Calculated properties

When a vacuum-separated HfO₂ (010) slab containing 6 cation planes and constructed from the non-centrosymmetric orthorhombic structure (space group Pca2_1) (polar axis c, with 3 H2O taken up on each face per 26 Å² cell) is calculated with r²SCAN+rVV10 (remark: not checked against measurements; some molecules are loosely bound and turn easily; sensitive to the arrangement of H), the mean bond length of O bound to 4 cations (at the face with the lower vacuum level) is 2.16 Å, the mean Bader charge of O bound to 4 cations (at the face with the lower vacuum level) is -1.33 e, the mean bond length of OH bound to 1 cation (at the face with the lower vacuum level) is 2.02 Å, the mean Bader charge of OH bound to 1 cation (at the face with the lower vacuum level) is -0.66 e, the mean bond length of OH bound to 2 cations (at the face with the lower vacuum level) is 2.14 Å and the mean Bader charge of OH bound to 2 cations (at the face with the lower vacuum level) is -0.68 e.
We ran r²SCAN+rVV10 on a free-standing (110) film of 16 cation layers cut from rock salt (Fm-3m) MgO (bare) (remark: not checked against measurements) and found that its mean bond length of O bound to 4 cations (at the surface) is 2.06 Å and its mean Bader charge of O bound to 4 cations (at the surface) is -1.64 e.
When a freestanding ZrO₂ membrane with (110) faces and 6 cation layers, derived from the tetragonal P42/nmc polymorph (indexed on a 3.6 × 3.6 × 5.2 Å cell, with 1 HCl taken up on each face per 26 Å² cell) is calculated with r²SCAN+rVV10 (remark: not checked against measurements; the film left that phase as it relaxed, and what it became depends on the search), the mean bond length of O bound to 4 cations (at the surface) is 2.21 Å, the mean Bader charge of O bound to 4 cations (at the surface) is -1.35 e, the mean bond length of OH bound to 2 cations (at the surface) is 2.15 Å and the mean Bader charge of OH bound to 2 cations (at the surface) is -0.69 e.
When a free-standing (010) slab of monoclinic (P21/c) Hf₀.₅Zr₀.₅O₂ with 6 cation layers (Hf and Zr in alternate planes, with 2 × (O replaced by NH) on each face per 27 Å² cell) is calculated with r²SCAN+rVV10 (remark: not checked against measurements), the mean bond length of O bound to 4 cations (at the surface) is 2.24 Å and the mean Bader charge of O bound to 4 cations (at the surface) is -1.38 e.
We ran r²SCAN+rVV10 on a substrate-free film of 6 cation layers cut parallel to (101̄0) from a wurtzite-type ZnO crystal (P63mc) (2×1 cell, with 3 HF taken up on each face per 34 Å² cell) (remark: not checked against measurements) and found that its mean bond length of O bound to 4 cations (at the surface) is 1.99 Å, its mean Bader charge of O bound to 4 cations (at the surface) is -1.26 e, its mean bond length of OH bound to 3 cations (at the surface) is 1.99 Å, its mean Bader charge of OH bound to 3 cations (at the surface) is -0.60 e, its mean bond length of H2O bound to 1 cation (at the surface) is 2.02 Å and its mean Bader charge of H2O bound to 1 cation (at the surface) is 0.06 e.
We ran r²SCAN+rVV10 on an unsupported (011̄2) slab of corundum-type α-Ga₂O₃ (space group R3̄c) containing 8 cation layers (indexed on a 5.0 × 5.0 × 13.4 Å cell, with 3 H2O taken up on each face per 27 Å² cell) (remark: not checked against measurements) and found that its mean bond length of O bound to 4 cations (at the surface) is 2.00 Å, its mean Bader charge of O bound to 4 cations (at the surface) is -1.32 e, its mean bond length of OH bound to 1 cation (at the surface) is 1.85 Å, its mean Bader charge of OH bound to 1 cation (at the surface) is -0.66 e, its mean bond length of OH bound to 3 cations (at the surface) is 2.05 Å and its mean Bader charge of OH bound to 3 cations (at the surface) is -0.67 e.
We ran r²SCAN+rVV10 on a substrate-free film of 4 cation layers cut parallel to (0001) from a wurtzite-type AlN crystal (P63mc) (2×2 cell, with 3 × (OH⁻ added on the positive face and H⁺ added on the negative face) per 33 Å² cell) (remark: not checked against measurements) and found that its mean bond length of O bound to 4 cations (at the polarization's positive face) is 1.90 Å and its mean Bader charge of O bound to 4 cations (at the polarization's positive face) is -1.72 e.